Calculated properties

At the r2SCAN+rVV10 level, ScAl3S4F4 (P3m1) (remark: doubtful) shows a hole effective mass m_h* harmonically averaged over directions of 3.039 m0.

At the DFT (r2SCAN) level, the Ag-Rh-Co-Al compound AgRh2CoAl4 (R-3m) shows a density of 7.408 g cm⁻³, a mean nearest-neighbour distance of 2.495 Å, a unit cell dimension a of 4.219 Å, a cell parameter along the c axis of 20.97 Å and a mean bond length between the Ag site and its 8 nearest neighbours of 2.662 Å.